First-principles data

r²SCAN predicts that MnFe2B (space group Pnma, no. 62) has a formation enthalpy of -0.2 eV/atom.